Compound, Symmetry, Theory, Remark, Result
Mo₃TcV₄(103), "I4/mmm, No. 139", DFT (r2SCAN), -, surface energy γ 3.3 J/m2
Ag₂Te₄W, "I-42m, No. 121", DFT (r2SCAN), -, calculated direct gap Eg^dir 0.87 eV
Ge₂SiSn, "Pna2₁, No. 33", hybrid DFT (HSE06), -, calculated VBM–CBM gap 0.9 eV
CaPb₃(110), "Pm-3m, No. 221", DFT (r2SCAN), -, E_vac − EF 3.6 eV
BPd₂Pt, "C222₁, No. 20", DFT (r2SCAN), -, formation enthalpy -0.3 eV atom⁻¹
BiO₉V₃, "C222₁, No. 20", r²SCAN+rVV10, -, G-modulus 14 GPa; Young's modulus E 37 GPa
SiTe3O8, Ia-3, a search for surface states (r²SCAN), a learned potential puts a cut that couldn't be used 0.29 J/m² lower, calculated energy range of the band gap covered by surface states 2.18 eV; calculated band gap narrowing due to occupied surface states 1.32 eV; calculated energy depth to which empty surface states extend into the bandgap 0.86 eV
potassium metaaluminate, "Pna2₁, No. 33", DFT (r2SCAN), -, compression modulus 74 GPa